| Formula | Symmetry | Functional | Remark | Excess enthalpy over a mechanical mixture of P$\bar{6}$m2 La$_{2}$Ni$_{2}$GeAs and P$\bar{6}$m2 La$_{2}$Ni$_{2}$GeP [meV atom⁻¹] |
|---|---|---|---|---|
| La$_{4}$Ni$_{4}$Ge$_{2}$AsP | Imm2 | vdW-DF | doubtful: it includes the strain energy of another functional's geometry | -1.524 |